Calculated properties

When the product complex of the gas-phase ligand exchange WO2Cl2 + In(CH3)3 → WO2(CH3)Cl + In(CH3)2Cl (singlet) is calculated with ωB97X-D3(BJ), the entropy difference ΔS vs. free reactants (298 K, 1 bar) is -185.6 J/(mol K), the r_O–In (extra reactant–reactant bond) is 2.24 Å, the O-In Mayer bond order (extra bond between the reactants) is 0.29 and the sum of Hirshfeld atomic charges Σq over the fragment from reactant 1 is -0.25 e. When an In atom (bonded to 4 O at 2.01 to 2.11 Å) in amorphous In-Ga-Zn oxide (In:Ga:Zn = 2:1:1) (defect-free, quenched sample 8) is calculated with LAK on r2SCAN geometries (remark: such values missed their lab check, which had only other elements; a learned potential made the glass), the ¹¹⁵In NQCC (C_Q) is -186 MHz. When an O atom (bonded to 4 In; 3.60 Å from the defect) at an O vacancy (charge 0; the missing O was bonded to 2 In and 1 Zn; nearest metals In at 1.2 Å, In at 2.1 Å, Zn at 2.2 Å, Zn at 3.1 Å and In at 3.4 Å) in amorphous oxide of In and Zn in the atomic ratio 5:1 is calculated with LAK on r2SCAN geometries (remark: such values missed their lab check; a learned potential made the glass), the ¹⁷O QCC (C_Q) is 3.17 MHz. When the reaction GeH3SiH3(g) → GeH3* + SiH3* (dissociative adsorption) at two bonded surface atoms (bare Ge and bare Ge) on otherwise hydrogen-covered germanium (110) surface (1.36 nm² supercell) is calculated with r2SCAN+rVV10 (remark: not checked against measurements; other bonds change too; the product isn't quite the equation's), the overall reaction energy, from the separated reactants to the product is -0.49 eV. When an H atom (neighbours In at 1.83 Å (which has 5 O), Ga at 1.84 Å (4 O); nearest O at 2.32 and 2.53 Å) at an O vacancy holding two H (charge 0; as two H on metals; the missing O was bonded to 1 In, 1 Ga and 2 Zn; nearest metals Zn at 1.9 Å, Zn at 2.0 Å, In at 2.2 Å, Ga at 2.3 Å and Ga at 3.6 Å) in amorphous 1:4:1 indium-gallium-zinc oxide is calculated with LAK on r2SCAN geometries (remark: such values missed their lab check, which had only other elements; a learned potential made the glass; includes a lasting rearrangement of the glass), the ²H C_Q is 0.070 MHz and the quadrupolar asymmetry is 0.09. We ran PBEsol ΔSCF on r2SCAN+rVV10 geometries on an O atom (in C2F3O2; bonded to C, and to Ga of the surface; one of 2 alike) of the adsorbed product of the step OH* + CF3COOH → O2CCF3* + H2O on hydroxylated (010) surface of β-Ga₂O₃ with OH densities of 5.8 nm⁻² (terminal) and 5.8 nm⁻² (bridging) (θ = 0.73 nm⁻²) (remark: its lab check passed, but had no case like this; the product may have lower forms) and found that its O 1s binding energy (referenced to the vacuum level of the adsorbate-free surface, calibrated to one measured line) is 537.47 eV and its O 1s relative binding energy (substrate line set to zero) is 1.70 eV. When a Ga atom (with a share of the trapped electrons; neighbours O at 1.90, 1.97 and 2.02 Å; nearest metal In at 3.17 Å; 1.74 Å from the defect) at an O vacancy (charge 0; the missing O was bonded to 1 In and 2 Ga; nearest metals Ga at 1.7 Å, Ga at 2.0 Å, In at 2.4 Å, In at 2.9 Å and Ga at 3.7 Å) in amorphous oxide of In and Ga in the atomic ratio 2:1 is calculated with HSE06 ΔSCF on r2SCAN geometries (remark: not checked against measurements; a learned potential made the glass; it may ionize in a larger cell), the ΔEB(Ga 2p) with respect to the pristine-film Ga average is -0.98 eV. We ran r2SCAN+rVV10 on the reaction O-H* + Si2Cl6 + H2O → O-Si(SiCl3)Cl2* + HCl + H2O (first ligand exchange; SiCl3 = trichlorosilyl) on α-cristobalite SiO₂(101) with a single-silanol density of 4.9 nm⁻² (cell area 1.63 nm²) (remark: not checked against measurements) and found that its coadsorption energy of both molecules in the pre-reaction state, negative when bound is -1.42 eV, its reaction energy with reactants and products at infinite separation is -0.55 eV, its final-state energy with the by-product desorbed, referenced to the isolated reactants (best site found) is -0.64 eV, its reaction energy from isolated reactants to adsorbed products (before desorption) is -1.57 eV and its E_des of both gaseous products is 1.02 eV. We ran PBEsol on HSE06 geometries on Pb incorporated on the Al sublattice (PbAl) in alpha-aluminum(III) oxide [R3̄c, no. 167] (charge 0, spin 1/2, about C3 symmetry, nucleus: O with 4 Al at 1.81 to 2.01 Å, 4.21 Å from the atom with the most spin, mean of 3 alike) and found that its isotropic ¹⁷O HFCC is -6.96 MHz, its ¹⁷O anisotropic HFCC A_aniso (A∥ = A_iso + 2A_aniso) is -1.71 MHz and its ∫(ρ↑ − ρ↓) dV over the atom's Voronoi cell is 0.011 electrons. When the reaction of adsorbed MoO₂Br₂ with adsorbed B to give adsorbed MoO₂Br and adsorbed BBr on Mo(321) pre-covered with 16.2 B atoms per nm² (supercell area of 1.11 nm²) is calculated with RPBE//rev-vdW-DF2 (remark: the search may have missed a lower arrangement of the layer), the transition-state energy relative to that on the clean surface, both referenced to the gas phase is 2.35 eV. When Cl on O's site next to F on O's site in monoclinic ZrO2 [P21/c] (charge +1, spin 1/2, on the O site with 3 Zr at a mean 2.09 Å and the O site with 3 Zr at a mean 2.09 Å, about C1 symmetry) is calculated with PBEsol on HSE06 geometries, the sum of Cl atomic spin populations is 0.02 electrons, the sum of F atomic spin populations is 0.03 electrons, the sum of O atomic spin populations is 0.27 electrons and the sum of Zr atomic spin populations is 0.68 electrons. We ran r2SCAN with half a core hole on an O atom (neighbours Ga at 1.90 Å (which has 4 O), In at 2.15 Å (5 O), In at 2.32 Å (6 O), In at 2.32 Å (6 O); 2.04 Å from the defect) at an O vacancy (charge +2; the missing O was bonded to 2 In and 1 Ga; nearest metals Ga at 1.8 Å, In at 2.0 Å, In at 2.5 Å, In at 3.4 Å and Zn at 3.5 Å) in amorphous 3:1:1 indium-gallium-zinc oxide (broadened by 1 eV, energy scale aligned to the experimental peak of ZnO) (remark: not checked against measurements; a learned potential made the glass; includes a lasting rearrangement of the glass) and found that its absolute height of the 1st of 3 peaks in the oxygen K-edge absorption spectrum is 1.33 Mb, its σ_peak (O K-edge, 2nd of 3 peaks) is 0.83 Mb and its O K-edge absorption cross section at the 3rd of 3 peaks is 0.91 Mb. When SiGe (F-43m) with Mn on 6.25% of the Ge sites (1.5×10²¹ cm⁻³) (ordered alloy, periodic array of neutral dopants, at the undoped r2SCAN lattice, no spin-orbit coupling) is calculated with HSE06 on r2SCAN geometries (remark: not checked against measurements; unreliable, as the coarse k-mesh may polarize the carriers falsely; its carriers are neither clearly free nor bound), the total moment μ_tot per dopant is 3 Bohr magnetons, the magnetisation projected onto the Mn atom is 3.86 Bohr magnetons and the spin moment on the atoms adjacent to Mn is -0.43 Bohr magnetons. When an ordered monolayer of the thiol C10H5F17S (R-SH → RS* + ½ H2, R = 1H,1H,2H,2H-perfluorodecyl) on uncoated W₂N(001) in the tetragonal β-Mo₂N structure type (coverage 2.18 molecules nm⁻², 2 per surface cell) is calculated with optB88-vdW on rev-vdW-DF2 geometries (remark: this kind of calculation missed its lab check; such changes were mostly too negative; noisy by about 0.05 eV), the work function change upon coating is -0.45 eV. We ran rev-vdW-DF2 on an ordered monolayer of the thiol C4H10S (R-SH → RS* + ½ H2, R = butyl) on clean Ti(0001) (remark: this kind of calculation missed its lab check; r2SCAN+rVV10's magnetism here may be an artefact; at one density or more, without spin, though the layer may be magnetic) and found that its molecular areal density of lowest energy per molecule (candidates 3.85, 4.49 and 5.39) is 3.85 molecules/nm². We ran r2SCAN molecular dynamics on one impact of a neutral 15 eV Ar atom on rearranged a-Si₃N₄ + F + NH system (perpendicular incidence, path 1.77 Å from H lying 0.7 Å above the top and 1.30 Å from N lying at the top itself, slab temperature 0 K) (remark: one trajectory, not a mean; a learned potential made the glass) and found that its highest single-atom nitrogen recoil energy in the target is 2.72 eV, its highest single-atom fluorine recoil energy in the target is 0.59 eV and its highest single-atom hydrogen recoil energy in the target is 0.39 eV.